Within r2SCAN, P trapped at a vacancy of Si in TiSi2 in Fddd (P next to 5 Ti and 9 Si) is found to have a net Bader charge of phosphorus of -1.15 e and a P Bader volume of 17.5 Å^3.

The vacancy–H complex (V_P–H_i) in InP (charge 0, atom: P with 4 In at 2.57 to 2.60 Å, 4.0 Å from the defect) was studied in r2SCAN (remark: the vacancy's electrons may be shared out unevenly), where its ground-state Bader charge of P equals -0.82 e and its shift in the QTAIM atomic charge of P from its value in the defect-free crystal equals 0.00 e.